Calculations on triclinic Sc₃Gd₅O₁₂ [P1̄] with r²SCAN, with HSE06's ε∞ yield a static permittivity of 31.1. With HSE06, we obtain for monoclinic TaTiLaSrO₄N₂ [P2₁] a static permittivity of 100.3. With r²SCAN, with HSE06's ε∞, we obtain for monoclinic TiCuGd₂O₆ [P2₁/m] a static permittivity of 34.5. With r²SCANh, we obtain for pre-perovskite TiPbO₃ [I4/m] a static permittivity of 47.8. As measured, TiPbO3 (perovskite, P4mm) has a static permittivity of 200 (approximate value). With r²SCANh, we obtain for ScAl7P8 [P-4m2] a static permittivity of 9.7. With r²SCANh, we obtain for pyrite-type ZnO₂ a static permittivity of 9.5.